At the PBEsol ΔSCF on r2SCAN+rVV10 geometries level, a surface Hf atom (bonded to 6 O, and to Cl of the adsorbate; 1.4 Å below the adsorbate-free surface's top heavy atom; one of 4 alike) beside intact adsorbed HfCl4 on HfO2(-111) (monoclinic, clean surface) (adsorbed at an areal density of 0.76/nm²) (remark: its lab check passed, but had no case like this; partly dissociated, with a bond stretched by over 18%; its calibration, in a metal, may not carry over; less sure for a transition metal in a compound) shows a Hf 4f7/2 core-level binding energy (CLBE, from the surface's pre-adsorption vacuum level, aligned to one measured peak) of 21.25 eV.